{"compound": "AuBi2As", "space_group": "R3m", "system": "Sn substituting for Bi (site 1 of 2), 12.5% Sn", "method": "PBEsol", "mean density of states in a window of roughly ±0.4 eV centred on EF [states/eV per atom]": 0.457}